* Ti2CN (I41/amd, #141), F interstitial migration, at rest F takes a site of N and pushes that atom out, in the fastest direction, along [001], under 1 bar each of HF and H2, as if the solution stayed dilute and no compound formed: r2SCAN+rVV10 + harmonic transition-state theory on rescaled r2SCAN geometries and vibrations (remark: not checked against measurements; the lowest interstitial has a host atom off its site, which may take a high barrier to reach; in the undisturbed crystal it would dissolve less, bind to vacancies much more strongly and perhaps move faster; reaching this path from the most stable site may cost more) log10 of the permeability in atoms/(m s) (100 °C) -62.8, log10 of the permeability in atoms/(m s) (400 °C) -27.1, log10 of the permeability in atoms/(m s) (800 °C) -10.4
* Ta2N (ditantalum nitride) (P-31m, #162), C interstitial migration, at rest C takes a site of N and pushes that atom out, in the fastest direction, within the (001) plane, under 1 bar each of CH4 and H2, as if the solution stayed dilute and no compound formed: PBEsol + harmonic transition-state theory on rescaled r2SCAN geometries and vibrations (remark: not checked against measurements; the lowest interstitial has a host atom off its site, which may take a high barrier to reach; in the undisturbed crystal it would dissolve less, bind to vacancies more strongly and perhaps move faster; reaching this path from the most stable site may cost more) log10 of the permeability in atoms/(m s) (100 °C) -25.9
* HfN (Fm-3m), Br migration by the interstitial mechanism, at rest Br takes a site of N and pushes that atom out, under 1 bar of Br2, as if the solution stayed dilute and no compound formed: r2SCAN+rVV10 + harmonic transition-state theory on rescaled r2SCAN geometries and vibrations (remark: not checked against measurements; the small cell strains the interstitial, raising its energy; the small cell strains the saddle, raising its energy) log10 of the permeability in atoms/(m s) (100 °C) -156.2, log10 of the permeability in atoms/(m s) (400 °C) -78.9, log10 of the permeability in atoms/(m s) (800 °C) -43.1
* CoSi2 (cobalt disilicide) (Fm-3m, #225), O interstitial migration, under 1 bar of O2, as if the solution stayed dilute and no compound formed: r2SCAN + harmonic transition-state theory (remark: not checked against measurements; one saddle of the network is mostly a move of host atoms, with an assumed prefactor; one hop wasn't confirmed by a DFT saddle, so a barrier may be higher; beyond the dilute limit, so only a formal value) log10 of the permeability in atoms/(m s) (100 °C) 16.0, log10 of the permeability in atoms/(m s) (400 °C) 17.1, log10 of the permeability in atoms/(m s) (800 °C) 17.7
* V (vanadium) (Im-3m, #229), F interstitial migration, under 1 bar of F2, as if the solution stayed dilute and no compound formed: RPBE + harmonic transition-state theory on rescaled r2SCAN geometries and vibrations (remark: not checked against measurements; run without spin, though r2SCAN would give the crystal moments; beyond the dilute limit, so only a formal value) log10 of the permeability in atoms/(m s) (100 °C) 31.7, log10 of the permeability in atoms/(m s) (400 °C) 25.5, log10 of the permeability in atoms/(m s) (800 °C) 22.7
* TiC (Fm-3m), I migration by the interstitial mechanism, at rest I takes a site of C and pushes that atom out, under 1 bar each of HI and H2, as if the solution stayed dilute and no compound formed: r2SCAN+rVV10 + harmonic transition-state theory on rescaled r2SCAN geometries and vibrations (remark: not checked against measurements; the small cell strains the interstitial, raising its energy; the small cell strains the saddle, raising its energy; a lower path may have been missed) log10 of the permeability in atoms/(m s) (100 °C) -193.7, log10 of the permeability in atoms/(m s) (400 °C) -99.5, log10 of the permeability in atoms/(m s) (800 °C) -55.6
* V2AlC (vanadium aluminum carbide) (P63/mmc, #194), Cl interstitial migration, in the fastest direction, within the (001) plane, under 1 bar of Cl2, as if the solution stayed dilute and no compound formed: RPBE + harmonic transition-state theory on rescaled r2SCAN geometries and vibrations (remark: not checked against measurements; one saddle of the network is mostly a move of host atoms, with an assumed prefactor) log10 of the permeability in atoms/(m s) (100 °C) -52.2, log10 of the permeability in atoms/(m s) (400 °C) -21.3, log10 of the permeability in atoms/(m s) (800 °C) -6.8
* WN (tungsten mononitride) (Pm-3m, #221), C interstitial migration, on the way C takes a site of N and pushes that atom out, under 1 bar each of CH4 and H2, as if the solution stayed dilute and no compound formed: r2SCAN + harmonic transition-state theory (remark: not checked against measurements; a lower path may have been missed; reaching this path from the most stable site may cost more; beyond the dilute limit, so only a formal value) log10 of the permeability in atoms/(m s) (800 °C) -3.5